Relaxed structures from a DFT study of As on Ga's site near the interface of Al2O3 on cation-terminated In0.5Ga0.5As(001)

They can include metastable forms and reference structures, such as a clean host or a free molecule. Learned potentials proposed many of the starting structures, and made any amorphous part.

A periodic cell (Al58As49Ga27H2In28O98, charge -2), relaxed in r2SCAN:
262
Lattice="11.849 0 0 0 11.7451 0 0.4268 0.5867 31.418" pbc="T T T"
In 6.55 5.649 0.026
In 0.48 0.118 0.08
Ga 9.112 3.151 0.098
O 7.909 10.623 0.121
Ga 2.693 3.329 0.242
In 11.449 6.631 0.274
In 6.157 0.085 0.454
Ga 9.001 9.299 0.849
Ga 2.933 9.189 0.869
As 4.405 4.764 1.503
As 10.28 4.732 1.649
As 7.668 1.837 1.653
As 7.554 7.506 1.73
As 1.705 1.692 1.817
As 1.571 7.487 1.829
As 10.572 10.791 1.891
As 4.449 10.656 2.001
In 0.077 3.242 3.126
In 5.946 3.301 3.085
Ga 9.04 0.386 3.226
Ga 3.133 6.103 3.196
Ga 8.917 6.125 3.229
In 6.027 8.993 3.295
In 0.11 9.132 3.337
Ga 3.031 0.377 3.393
As 1.719 4.659 4.629
As 7.657 10.57 4.628
As 4.482 1.825 4.712
As 10.334 1.858 4.691
As 7.538 4.705 4.655
As 4.363 7.615 4.724
As 10.329 7.591 4.686
As 1.721 10.575 4.784
In 6.045 0.269 6.149
Ga 8.944 3.297 6.115
In 0.142 6.15 6.145
Ga 8.982 9.104 6.149
In 11.908 0.324 6.165
Ga 3.068 3.247 6.172
In 6.016 6.191 6.199
Ga 3.058 9.107 6.236
As 7.593 1.847 7.548
As 1.688 1.776 7.616
As 4.415 4.712 7.642
As 10.354 4.685 7.583
As 7.63 7.656 7.641
As 10.342 10.563 7.604
As 1.699 7.629 7.654
As 4.446 10.564 7.653
Ga 8.945 0.373 8.964
Ga 3.029 0.286 9.092
In 6.014 3.247 9.124
In 11.942 3.24 9.111
Ga 3.085 6.178 9.13
Ga 9.096 6.202 9.091
In 11.826 8.976 9.133
In 6.083 9.161 9.171
As 10.324 1.74 10.53
As 4.352 1.802 10.544
As 7.66 4.725 10.541
As 1.619 10.522 10.502
As 7.668 10.751 10.476
As 1.653 4.754 10.568
As 4.492 7.606 10.615
As 10.167 7.703 10.667
In 6.032 0.359 11.94
Ga 2.957 3.233 11.996
Ga 8.986 3.227 12.018
In 11.837 6.219 11.987
Ga 2.989 9.057 11.962
In 11.806 11.899 12.015
In 6.104 6.115 12.148
As 8.225 9.238 12.633
As 4.362 10.572 13.299
As 1.572 1.742 13.428
As 7.616 1.808 13.491
As 4.372 4.638 13.486
As 10.417 4.589 13.541
As 1.631 7.63 13.51
As 10.155 10.472 13.6
As 7.547 7.182 14.075
In 6.19 9.361 14.689
Ga 3.007 12 14.714
Ga 3.095 6.192 14.927
Ga 9.021 0.397 14.98
In 5.95 3.178 14.999
In 11.743 8.921 15.04
In 12.003 3.207 15.08
Ga 9.081 5.762 15.232
As 4.545 7.758 16.236
As 1.524 10.684 16.18
As 4.468 1.427 16.304
As 7.517 10.816 16.375
As 1.83 4.719 16.466
As 10.401 1.681 16.56
As 7.583 4.412 16.673
As 10.377 7.354 16.719
Ga 2.867 9.063 17.369
Ga 8.768 9.078 17.502
Ga 3.092 2.9 17.605
In 6.346 6.496 17.68
In 0.428 0.492 18.005
Ga 8.864 2.823 18.084
O 1.542 7.983 18.166
In 6.087 0.397 18.27
In 0.507 6.168 18.26
O 7.373 8.151 18.381
O 1.649 2.119 18.587
O 4.361 3.319 18.937
O 7.876 1.45 18.971
H 9.641 3.683 19.12
O 2.791 10.045 19.076
O 8.763 10.129 19.153
O 3.385 6.007 19.503
O 4.358 0.695 19.614
Al 1.368 8.978 19.582
O 6.083 5.863 19.746
Al 7.217 9.284 19.742
O 5.715 10.214 19.695
O 0.752 4.631 19.764
Al 4.619 4.842 19.751
O 11.518 9.335 19.845
O 11.68 11.76 19.955
Al 1.184 2.963 20.058
Al 10.213 10.636 20.125
Al 4.043 10.776 20.126
O 11.841 6.98 20.509
Al 4.404 2.251 20.561
Al 8.046 1.463 20.766
O 11.509 2.501 20.828
O 6.305 2.199 20.914
O 2.311 8.332 20.946
Al 3.136 6.818 20.975
O 9.614 0.496 21.135
O 2.632 2.937 21.084
Al 0.505 5.521 21.243
O 7.24 8.211 21.195
Al 6.235 6.714 21.318
O 4.796 4.038 21.355
Al 11.046 8.351 21.351
O 8.597 3.093 21.523
O 9.644 9.571 21.455
Al 11.464 0.836 21.615
O 3.222 10.63 21.804
Al 10.333 3.285 21.936
Al 6.741 3.693 21.902
O 7.379 11.923 21.938
O 2.173 5.671 21.996
O 4.591 6.937 21.972
O 4.332 1.224 22.18
O 11.002 4.909 22.227
O 6.969 5.447 22.337
O 1.282 0.926 22.388
Al 3.116 4.084 22.418
O 9.925 7.398 22.478
Al 8.526 8.563 22.495
O 0.381 9.06 22.536
Al 2.196 9.256 22.464
Al 6.016 1.101 22.599
Al 9.023 11.485 22.808
Al 2.91 12.119 22.813
O 10.906 11.46 23.055
O 11.046 2.341 23.264
O 6.551 2.71 23.362
Al 10.323 6.026 23.474
O 1.647 3.749 23.601
O 2.92 8.106 23.633
O 4.2 4.755 23.684
O 8.577 9.968 23.684
Al 1.069 2.067 23.784
Al 3.843 6.563 23.769
O 7.633 7.69 23.837
Al 11.849 10.233 23.826
O 8.87 1.166 23.953
Al 7.322 5.986 24.021
O 1.829 10.336 24.082
O 8.993 5.176 24.232
O 6.195 0.469 24.375
O 2.83 1.289 24.359
O 11.788 6.359 24.438
Al 7.363 1.781 24.593
Al 1.221 5.104 24.719
O 5.298 6.807 24.733
Al 10.348 1.677 24.892
Al 8.2 8.937 25.099
Al 2.434 8.978 25.097
O 12.127 1.455 25.235
Al 5.071 4.678 25.235
O 6.835 4.8 25.24
O 2.667 5.936 25.247
O 11.053 9.554 25.24
O 6.375 9.546 25.39
O 9.501 7.567 25.559
Al 8.566 4.144 25.707
Al 11.432 7.767 25.702
O 10.264 3.357 25.789
Al 6.107 11.229 25.847
Al 3.729 1.471 25.877
Al 5.421 8.156 25.887
O 4.657 3.042 25.957
O 7.855 2.524 26.061
O 1.275 8.309 26.213
O 3.756 8.756 26.223
O 9.781 0.497 26.271
O 1.065 4.302 26.304
O 4.604 11.809 26.537
O 8.614 9.702 26.693
Al 10.312 10.506 26.694
Al 0.777 1.047 26.839
O 4.563 5.37 26.906
Al 2.65 5.108 27.012
O 2.43 1.494 27.12
Al 11.451 3.661 27.088
O 11.168 6.563 27.052
Al 9.403 6.652 27.059
O 6.593 7.475 27.079
O 12.132 11.173 27.061
O 6.98 12.05 27.199
O 8.745 5.046 27.252
Al 8.49 1.282 27.363
Al 2.627 8.095 27.601
Al 4.888 3.668 27.728
O 11.579 2.063 27.866
O 1.944 6.45 27.98
Al 7.646 8.842 28.032
Al 5.623 6.338 28.132
O 3.135 3.813 28.201
O 10.843 9.455 28.205
Al 5.445 12.103 28.349
O 4.186 7.56 28.418
O 6.068 9.714 28.432
O 4.945 2.093 28.457
O 8.807 2.669 28.529
O 6.291 4.619 28.475
Al 12.135 6.203 28.452
O 8.884 7.469 28.466
Al 12.236 10.413 28.62
Al 8.035 4.224 28.721
O 11.774 4.492 28.683
O 1.984 9.524 28.69
Al 3.112 1.958 28.756
O 9.268 12.055 28.815
O 3.739 11.903 29.14
Al 10.602 1.399 29.233
Al 5.213 8.571 29.433
Al 10.01 8.482 29.458
O 8.452 9.512 29.512
O 6.215 7.125 29.74
O 11.454 7.19 29.674
O 11.779 11.765 29.721
Al 3.047 10.479 29.766
Al 8.102 11.172 29.787
O 6.543 12.031 29.824
O 1.74 2.128 29.902
Al 0.664 3.535 30.021
O 8.353 4.763 30.424
O 10.916 2.677 30.561
O 4.201 9.388 30.586
H 4.141 3.253 30.675
O 1.522 4.661 31.045
O 10.483 8.837 31.166
O 2.156 10.787 31.245

A periodic cell (Al58As49Ga27H2In28O98, charge -2), relaxed in r2SCAN:
262
Lattice="11.849 0 0 0 11.7451 0 0.4268 0.5867 31.418" pbc="T T T"
In 6.549 5.639 0.023
In 0.492 0.102 0.088
Ga 9.108 3.131 0.089
O 7.904 10.601 0.129
Ga 2.698 3.312 0.242
In 11.444 6.615 0.273
In 6.153 0.068 0.458
Ga 2.94 9.169 0.871
Ga 8.998 9.276 0.852
As 4.41 4.747 1.496
As 7.672 1.816 1.647
As 10.284 4.707 1.644
As 7.559 7.479 1.74
As 1.716 1.675 1.822
As 1.573 7.465 1.821
As 10.579 10.765 1.88
As 4.453 10.634 2.009
In 0.08 3.222 3.126
In 5.95 3.282 3.076
Ga 9.045 0.353 3.211
Ga 3.134 6.08 3.185
Ga 8.921 6.087 3.234
In 6.04 8.976 3.299
In 0.124 9.117 3.331
Ga 3.035 0.356 3.403
As 1.728 4.638 4.626
As 7.668 10.555 4.631
As 4.494 1.807 4.71
As 10.347 1.806 4.675
As 7.551 4.652 4.664
As 4.369 7.59 4.71
As 10.336 7.576 4.67
As 1.728 10.553 4.796
Ga 8.952 3.205 6.111
In 0.148 6.141 6.125
Ga 9.001 9.082 6.143
In 6.057 0.258 6.156
In 11.911 0.296 6.185
Ga 3.075 3.221 6.169
In 6.017 6.157 6.176
Ga 3.084 9.083 6.234
As 10.374 4.62 7.514
As 1.704 1.753 7.622
As 7.618 1.776 7.604
As 4.427 4.685 7.634
As 1.707 7.617 7.64
As 7.61 7.652 7.607
As 10.316 10.563 7.629
As 4.466 10.549 7.656
Ga 9.037 6.103 8.939
Ga 3.055 0.269 9.1
Ga 8.882 0.27 9.113
In 6.022 3.217 9.119
In 11.949 3.227 9.098
Ga 3.092 6.16 9.106
In 11.885 9.041 9.1
In 6.149 9.211 9.19
As 10.362 7.431 10.444
As 10.329 1.763 10.537
As 1.732 4.682 10.549
As 7.661 4.731 10.515
As 4.488 7.638 10.54
As 4.442 1.721 10.569
As 1.635 10.553 10.551
As 7.843 10.486 10.691
In 6.161 0.264 11.933
Ga 3.087 3.23 11.991
Ga 9.008 3.271 12.014
In 11.954 6.126 12.019
Ga 3.037 9.057 11.96
In 11.899 0.306 12.058
In 6.133 6.226 12.051
As 9.525 8.684 12.679
As 4.422 10.558 13.322
As 4.445 4.737 13.448
As 1.68 1.833 13.47
As 7.573 1.904 13.478
As 1.673 7.647 13.497
As 10.366 4.677 13.563
As 7.648 7.516 13.823
As 10.321 10.865 13.776
In 11.567 8.834 14.845
Ga 3.024 11.976 14.758
Ga 3.072 6.168 14.895
In 5.962 9.219 14.925
Ga 8.933 0.587 15.033
In 5.9 3.226 14.983
In 11.95 3.235 15.086
Ga 8.978 5.952 15.195
As 1.486 10.616 16.113
As 4.474 1.462 16.309
As 7.486 10.82 16.335
As 4.476 7.616 16.384
As 1.811 4.726 16.457
As 10.378 1.754 16.639
As 7.561 4.475 16.614
As 10.356 7.395 16.732
Ga 2.843 9.101 17.372
Ga 8.759 9.117 17.502
Ga 3.078 2.913 17.609
In 6.38 6.468 17.766
In 0.459 0.461 17.975
Ga 8.844 2.931 18.118
O 1.543 7.985 18.176
In 6.09 0.419 18.257
In 0.497 6.179 18.254
O 7.356 8.18 18.378
O 1.64 2.12 18.581
O 4.35 3.327 18.943
O 7.868 1.506 18.96
O 2.774 10.059 19.087
O 8.748 10.155 19.149
H 9.507 3.856 19.178
O 3.392 6.016 19.512
O 4.355 0.702 19.608
Al 1.36 8.978 19.591
O 5.703 10.219 19.706
O 0.746 4.633 19.756
Al 4.608 4.839 19.773
O 6.088 5.843 19.789
Al 7.207 9.299 19.752
O 11.51 9.338 19.847
O 11.675 11.766 19.937
Al 1.171 2.962 20.051
Al 10.209 10.643 20.118
Al 4.036 10.785 20.129
O 11.833 6.982 20.505
Al 4.393 2.251 20.563
Al 8.04 1.471 20.759
O 11.496 2.505 20.827
O 6.297 2.203 20.917
Al 3.128 6.82 20.986
O 2.305 8.333 20.952
O 9.608 0.498 21.125
O 2.618 2.937 21.083
Al 0.495 5.52 21.237
O 7.231 8.212 21.198
Al 6.228 6.718 21.35
Al 11.037 8.353 21.348
O 4.782 4.032 21.37
O 9.63 9.572 21.445
O 8.589 3.091 21.535
Al 11.461 0.833 21.598
O 3.215 10.631 21.808
Al 10.325 3.285 21.944
Al 6.734 3.692 21.912
O 7.375 11.925 21.929
O 2.161 5.668 21.995
O 4.581 6.936 21.987
O 4.325 1.221 22.177
O 10.993 4.912 22.225
O 1.273 0.928 22.384
Al 3.103 4.081 22.423
O 6.959 5.444 22.357
O 9.919 7.4 22.477
Al 8.521 8.564 22.495
O 0.372 9.06 22.534
Al 2.189 9.257 22.47
Al 6.009 1.098 22.596
Al 9.02 11.483 22.799
Al 2.901 12.121 22.812
O 10.902 11.457 23.039
O 11.039 2.348 23.273
O 6.542 2.704 23.367
Al 10.315 6.027 23.476
O 1.638 3.747 23.604
O 2.911 8.104 23.639
O 4.187 4.751 23.692
O 8.574 9.967 23.681
Al 1.055 2.066 23.783
Al 3.834 6.56 23.784
O 7.629 7.689 23.836
Al 11.84 10.233 23.822
O 8.868 1.157 23.951
Al 7.315 5.986 24.037
O 1.819 10.334 24.085
O 8.988 5.176 24.24
O 6.193 0.46 24.371
O 2.823 1.286 24.359
O 11.781 6.358 24.439
Al 7.361 1.771 24.59
Al 1.212 5.102 24.722
O 5.297 6.806 24.735
Al 10.34 1.673 24.897
Al 8.197 8.936 25.098
Al 2.425 8.978 25.101
O 12.12 1.444 25.234
Al 5.067 4.662 25.236
O 6.829 4.793 25.248
O 11.047 9.552 25.237
O 2.655 5.937 25.25
O 6.373 9.541 25.39
O 9.497 7.565 25.559
Al 8.562 4.136 25.712
Al 11.426 7.764 25.704
O 10.26 3.35 25.796
Al 6.106 11.225 25.846
Al 3.725 1.462 25.875
Al 5.417 8.154 25.889
O 4.654 3.03 25.96
O 7.854 2.515 26.055
O 1.268 8.306 26.218
O 3.75 8.75 26.224
O 9.777 0.493 26.276
O 1.06 4.294 26.305
O 4.601 11.801 26.535
O 8.611 9.699 26.693
Al 10.308 10.501 26.694
Al 0.775 1.036 26.835
O 4.555 5.359 26.903
Al 2.645 5.098 27.012
O 2.427 1.483 27.12
Al 11.448 3.65 27.093
Al 9.399 6.646 27.057
O 11.163 6.554 27.051
O 6.59 7.469 27.078
O 12.131 11.163 27.06
O 6.978 12.043 27.201
O 8.736 5.043 27.253
Al 8.485 1.281 27.37
Al 2.625 8.084 27.601
Al 4.881 3.659 27.731
O 11.579 2.05 27.868
O 1.941 6.441 27.981
Al 7.644 8.837 28.031
Al 5.618 6.331 28.13
O 3.129 3.802 28.202
O 10.842 9.443 28.201
Al 12.131 6.193 28.45
O 4.185 7.55 28.417
O 6.064 9.707 28.427
Al 5.445 12.093 28.351
O 4.942 2.083 28.458
O 8.771 2.666 28.527
O 6.279 4.616 28.479
O 8.88 7.463 28.464
Al 0.392 10.393 28.613
Al 8.021 4.223 28.722
O 11.774 4.481 28.686
O 1.988 9.511 28.691
Al 3.11 1.945 28.757
O 9.274 12.055 28.825
O 3.739 11.891 29.14
Al 10.63 1.365 29.242
Al 5.214 8.562 29.431
Al 10.007 8.472 29.455
O 8.453 9.508 29.507
O 6.217 7.119 29.738
O 11.453 7.181 29.671
O 11.795 11.741 29.723
Al 3.049 10.467 29.769
Al 8.106 11.166 29.793
O 6.544 12.019 29.826
O 1.737 2.112 29.902
Al 0.665 3.522 30.023
O 8.351 4.758 30.424
O 10.918 2.658 30.557
O 4.205 9.377 30.586
H 4.14 3.231 30.673
O 1.526 4.643 31.049
O 10.475 8.817 31.165
O 2.165 10.772 31.251

A periodic cell (Al58As49Ga27H2In28O98, charge -1, net moment 1 μB), relaxed in r2SCAN:
262
Lattice="11.849 0 0 0 11.7451 0 0.4268 0.5867 31.418" pbc="T T T"
In 6.551 5.652 0.022
In 0.484 0.124 0.073
Ga 9.117 3.155 0.099
O 7.915 10.633 0.121
Ga 2.691 3.335 0.234
In 11.457 6.637 0.271
In 6.163 0.092 0.452
Ga 9.008 9.309 0.843
Ga 2.939 9.195 0.869
As 4.407 4.772 1.504
As 7.673 1.843 1.657
As 10.287 4.741 1.65
As 7.559 7.516 1.725
As 1.714 1.697 1.816
As 1.576 7.493 1.832
As 10.579 10.802 1.887
As 4.458 10.662 2.002
In 0.09 3.256 3.116
In 5.954 3.313 3.077
Ga 9.053 0.398 3.22
Ga 3.142 6.113 3.193
Ga 8.923 6.138 3.22
In 6.036 8.999 3.292
In 0.12 9.148 3.327
Ga 3.046 0.389 3.388
As 1.727 4.672 4.633
As 7.671 10.581 4.625
As 4.495 1.84 4.712
As 10.348 1.873 4.687
As 7.544 4.721 4.65
As 4.37 7.625 4.729
As 10.337 7.61 4.679
As 1.734 10.587 4.781
In 6.069 0.29 6.137
In 0.086 0.35 6.149
Ga 8.964 3.324 6.097
In 0.151 6.174 6.132
Ga 8.996 9.12 6.139
Ga 3.081 3.261 6.166
In 6.019 6.196 6.195
Ga 3.067 9.122 6.231
As 7.614 1.881 7.538
As 1.707 1.794 7.621
As 10.367 4.711 7.578
As 7.638 7.673 7.637
As 4.462 10.588 7.639
As 10.365 10.589 7.596
As 4.424 4.719 7.651
As 1.701 7.649 7.659
Ga 9.028 0.454 8.925
Ga 3.059 0.304 9.081
In 6.026 3.255 9.128
In 11.967 3.279 9.097
Ga 3.089 6.194 9.124
Ga 9.053 6.186 9.073
In 11.874 9.054 9.13
In 6.066 9.154 9.147
As 7.609 10.892 10.374
As 10.368 1.785 10.539
As 1.672 10.557 10.524
As 4.38 1.798 10.559
As 7.648 4.742 10.559
As 1.673 4.772 10.58
As 4.501 7.61 10.611
As 10.263 7.643 10.623
In 11.925 0.265 12.018
In 6.026 0.383 12.014
Ga 3.01 3.267 11.991
Ga 9.003 3.259 12.014
Ga 3.027 9.063 11.968
In 11.873 6.181 12.071
As 8.599 9.348 12.104
In 6.132 6.181 12.172
As 4.459 10.488 13.349
As 1.668 1.789 13.464
As 7.628 1.844 13.498
As 4.411 4.672 13.487
As 1.657 7.649 13.531
As 10.259 10.553 13.501
As 10.375 4.614 13.589
As 7.764 7.421 13.822
Ga 3.076 11.97 14.724
Ga 8.974 0.345 14.931
Ga 3.049 6.132 14.932
In 6.046 9.074 14.879
In 5.94 3.185 15.016
In 11.727 8.926 15.024
In 11.96 3.18 15.1
Ga 8.966 5.851 15.225
As 1.546 10.674 16.16
As 4.477 1.435 16.327
As 7.466 10.748 16.309
As 4.476 7.587 16.38
As 10.373 1.597 16.534
As 1.78 4.697 16.483
As 7.582 4.408 16.676
As 10.359 7.37 16.713
Ga 2.856 9.058 17.388
Ga 8.76 9.086 17.503
Ga 3.075 2.896 17.621
In 6.385 6.437 17.776
In 0.434 0.468 18.012
Ga 8.865 2.774 18.069
O 1.52 7.986 18.162
In 6.085 0.366 18.267
In 0.48 6.174 18.283
O 7.367 8.145 18.386
O 1.63 2.11 18.588
O 4.344 3.317 18.944
O 7.857 1.423 18.962
H 9.657 3.634 19.091
O 2.785 10.036 19.077
O 8.748 10.137 19.138
O 3.382 6.009 19.512
O 4.347 0.689 19.605
Al 1.352 8.971 19.591
O 5.713 10.219 19.676
O 0.739 4.622 19.763
Al 4.596 4.829 19.78
O 6.078 5.83 19.794
Al 7.214 9.28 19.751
O 11.504 9.331 19.842
O 11.668 11.756 19.953
Al 1.169 2.953 20.065
Al 10.198 10.634 20.126
Al 4.035 10.775 20.131
O 11.823 6.968 20.494
Al 4.393 2.237 20.57
Al 8.029 1.454 20.766
O 11.492 2.494 20.828
O 6.293 2.195 20.911
O 2.295 8.322 20.947
Al 3.122 6.81 20.99
O 9.598 0.486 21.13
O 2.617 2.927 21.088
Al 0.489 5.512 21.247
O 7.22 8.206 21.199
Al 11.028 8.342 21.348
O 4.776 4.02 21.373
Al 6.221 6.709 21.355
O 9.619 9.553 21.437
O 8.585 3.086 21.515
Al 11.451 0.833 21.622
O 3.211 10.618 21.799
Al 10.318 3.278 21.942
Al 6.731 3.685 21.91
O 7.364 11.914 21.938
O 2.154 5.66 21.996
O 4.574 6.929 21.987
O 4.323 1.202 22.178
O 10.986 4.904 22.229
O 1.271 0.918 22.389
Al 3.1 4.074 22.431
O 6.954 5.436 22.358
O 9.915 7.39 22.476
Al 8.515 8.555 22.499
O 0.365 9.052 22.53
Al 2.182 9.247 22.467
Al 6.004 1.089 22.611
Al 9.008 11.483 22.813
Al 2.896 12.103 22.82
O 10.891 11.446 23.044
O 11.034 2.327 23.261
O 6.539 2.698 23.366
Al 10.31 6.022 23.482
O 1.633 3.742 23.607
O 2.905 8.098 23.636
O 4.185 4.747 23.695
O 8.571 9.96 23.682
Al 1.061 2.058 23.788
Al 3.829 6.556 23.792
O 7.624 7.684 23.837
Al 11.835 10.226 23.823
O 8.858 1.162 23.954
Al 7.308 5.981 24.04
O 1.819 10.332 24.074
O 8.981 5.171 24.24
O 6.188 0.46 24.381
O 2.822 1.282 24.36
O 11.779 6.355 24.439
Al 7.353 1.775 24.603
Al 1.21 5.1 24.726
O 5.295 6.803 24.737
Al 10.338 1.673 24.898
Al 8.193 8.933 25.102
Al 2.425 8.977 25.099
O 12.117 1.447 25.236
Al 5.063 4.66 25.241
O 11.045 9.55 25.24
O 6.826 4.788 25.252
O 2.655 5.935 25.252
O 6.371 9.54 25.392
O 9.493 7.562 25.559
Al 8.56 4.138 25.714
Al 11.424 7.764 25.705
O 10.258 3.352 25.789
Al 3.72 1.462 25.881
Al 5.415 8.153 25.892
Al 6.1 11.221 25.855
O 4.651 3.029 25.964
O 7.85 2.518 26.068
O 1.266 8.308 26.216
O 3.749 8.753 26.222
O 9.773 0.493 26.272
O 1.058 4.298 26.31
O 4.596 11.801 26.543
O 8.608 9.698 26.697
Al 10.306 10.503 26.698
Al 0.767 1.044 26.841
O 4.555 5.361 26.909
Al 2.642 5.103 27.018
O 2.421 1.488 27.123
Al 11.442 3.659 27.092
Al 9.396 6.648 27.062
O 11.161 6.561 27.054
O 6.589 7.47 27.082
O 12.124 11.169 27.064
O 6.972 12.046 27.204
O 8.742 5.04 27.258
Al 8.484 1.276 27.368
Al 2.619 8.092 27.603
Al 4.882 3.662 27.735
O 11.573 2.062 27.87
O 1.938 6.448 27.984
Al 7.642 8.837 28.036
Al 5.618 6.332 28.133
O 3.127 3.807 28.206
O 10.836 9.452 28.209
O 4.182 7.557 28.417
O 6.064 9.712 28.433
Al 5.437 12.098 28.354
O 4.939 2.088 28.466
O 8.809 2.663 28.539
O 6.287 4.614 28.48
Al 12.128 6.202 28.453
O 8.879 7.465 28.47
Al 12.228 10.412 28.623
Al 8.032 4.219 28.726
O 11.768 4.491 28.687
O 1.976 9.52 28.695
Al 3.106 1.952 28.757
O 9.264 12.048 28.814
O 3.732 11.899 29.144
Al 10.59 1.402 29.235
Al 5.208 8.568 29.433
Al 10.005 8.479 29.461
O 8.445 9.505 29.521
O 6.209 7.123 29.742
O 11.447 7.186 29.678
O 11.774 11.768 29.724
Al 3.04 10.474 29.767
Al 8.098 11.167 29.787
O 6.539 12.026 29.828
O 1.74 2.13 29.912
Al 0.661 3.538 30.022
O 8.35 4.763 30.43
O 10.913 2.679 30.567
O 4.197 9.385 30.588
H 4.15 3.272 30.674
O 1.516 4.664 31.05
O 10.488 8.841 31.168
O 2.157 10.789 31.252
